Calculated properties

When a neutral Ca vacancy (site 2 of 2) in Ca2AgBiSe4 [P2/m] (32-atom cell, from the pure elements) is calculated with PBEsol, the defect formation enthalpy ΔHf is 4.88 eV.
When BeCd2SeTe2 [Imm2] is calculated with PET-OMat-S (machine-learned potential), the bulk modulus B is 44 GPa.
When Sb substituting for Pb (site 2 of 2) in RbNaPb2As2 [P3m1] (1 in 8) is calculated with PET-OMAD-S (machine-learned potential), the substitution energy is 0.22 eV.
We ran LDA on Ni3Cu3Al2 [P3m1] (remark: doubtful: it includes the strain energy of another functional's geometry) and found that its E_f is -0.04 eV atom⁻¹.
We ran PBEsol on HfAuAg [P4/mmm] and found that its frequency of the lowest Γ-point optical mode (negative values denote imaginary frequencies) is 61.62 1/cm.
We ran PBEsol on Sr2CaAu [Pnma] and found that its Debye temperature from elastic constants is 148.4 K.
When the (110) surface plane of Pd2Ag2Al [I4/mmm] (8.2 Å film) is calculated with HSE06, the calculated Eg is 0.00 eV.
We ran r2SCAN on a neutral missing S atom (5-fold site) in CsLiMgS2 [C2/m] (30-atom cell, from the pure elements) and found that its defect formation enthalpy ΔHf is 4.86 eV.
When the (001) surface of Pt3AgCu8 [C2/m] (19.2 Å film) is calculated with EAM (force field) (remark: doubtful: the cells may differ in a second way, such as a distortion that only some of them made, so their differences needn't come from the stated change), the specific surface energy is 1.89 J/m².
We ran r2SCAN+rVV10 on a neutral Mn-on-Rh antisite in ZrMnRh2 [Fm-3m] (32-atom cell, from the pure elements) and found that its defect formation enthalpy ΔHf is 1.92 eV.
We ran r2SCAN on HfTa4Si3 [I4/mcm] and found that its mean atomic volume is 16.1 A^3/atom.
When Se at the O position (site 1 of 2) in Ca2ZrPbO6 [R3] (1 in 24) is calculated with HSE06, the calculated largest Eg near the Fermi energy is 2.732 eV and the calculated energy separation between the highest filled and lowest empty states is 2.732 eV.
We ran vdW-DF2 on Sb at the Si position (site 3 of 3) in Co2Ni3Si10 [I4/mmm] (5% Sb) and found that its electronic density of states near the Fermi level (within about 0.4 eV) is 0.302 states/eV per atom.
We ran WC on the (100) surface plane of CdZn4Te5 [I-4] (9.7 Å film) (remark: doubtful: it includes the strain energy of another functional's geometry) and found that its specific surface energy is 0.66 J/m².
We ran r2SCAN on Cl at the S position (next to 1 Ag, 2 Y and 1 Zr) in YAgZrS4 [Imma] (1 in 16) and found that its substitution energy is -0.30 eV.
We ran HSE06 on CaMo2O4 [Cmcm] and found that its electronic density of states near the Fermi level (within about 0.4 eV) is 0.179 states/eV per atom.